Q: What does r²SCAN give for the (001) surface of SrAgGa6 intermetallic (P4/mmm, tetragonal) (top layer Sr, then Ga)?
A: The work function φ is 2.36 eV.

Task: estimate the r2SCAN+rVV10 result for a (101)-oriented Sb2S3 surface (P21/m, monoclinic) (top layer S, then Sb).
Answer: E_surf 0.20 J/m²

Task: estimate the HSE06 result for the (201) surface of Sr2AgAuO4 (strontium silver gold oxide) (C2/m, monoclinic) (top layer O, then Sr2AgAuO2, from the bulk band edges).
Answer: ionisation energy 4.87 eV

Task: estimate the r2SCAN with HSE06 band edges result for a Cl substitutional on O (Cl_O) in minrecordite (CaZnC2O6) (growth conditions giving the lowest defect formation energy).
Answer: ΔH_f (E_F = E_VBM + E_g/2) 2.90 eV

Q: What does HSE06 give for a Ca substitutional on Al next to a La substitutional on Al (Ca_Al–La_Al) in α-Al2O3 (remark: the host may rearrange around Ca_Al–La_Al(+1))?
A: The double donor level (2+/+) above E_v is 0.39 eV, the double donor level (2+/+) below E_c is 7.72 eV, the donor level (+/0) above E_v is 0.72 eV and the donor level (+/0) below E_c is 7.38 eV.

Task: estimate the r2SCAN+rVV10 with HSE06 band edges result for a Si substitutional on P (Si_P) in Ba3Sn2P4 (barium tin phosphide) (P21/c, monoclinic) (reduced coordinates (0.47, 0.07, 0.28), position 4e) (remark: further charges may be stable).
Answer: photoluminescence linewidth at room temperature for recombination of a conduction-band electron with the defect in charge state 0 0.22 eV

Task: estimate the r2SCAN with HSE06 band edges result for N vacancy in Zr2ON2 (P1) (site 1a at 0.49 0.8 0.52, in the growth that favours it most) (remark: further charges may be stable).
Answer: ΔH_f (E_F = E_VBM + E_g/2) 0.54 eV

Q: What does r2SCAN+rVV10 give for a (0001)-oriented β-InSe surface (top layer Se, then In, from the bulk band edges)?
A: The ionisation energy is 5.54 eV.